HSE predicts that P on O's site in monoclinic HfO2 (space group P21/c) (on the O site with 3 Hf neighbours at a mean 2.08 Å, net spin 1 μB at charge +6 and 0 μB at charge +5, in a metastable form at charge +5) (remark: it has rearranged away from the named sites; one charge is never the lowest (negative U); an unsure charge correction; one vibration describes it poorly; such barriers missed their lab check, and real ones can be far lower) has an electron capture barrier from Marcus theory (initial charge state +6) of 0.56 eV.